Calculations on Hf2ON2 (space group P1) with hybrid DFT (HSE06) yield a calculated VBM–CBM gap of 3.1 eV.
Calculations on Ti3Au4Sn4 (space group I-42m) with hybrid DFT (HSE06) yield a calculated VBM–CBM gap of 0.6 eV.
With DFT (r2SCAN), we obtain for SrRuO4F (space group C2/m) a calculated VBM–CBM gap of 0.3 eV.
Calculations on Mn7GaN2 (space group P4/mmm) with DFT (r2SCAN) yield a calculated VBM–CBM gap of 0.0 eV.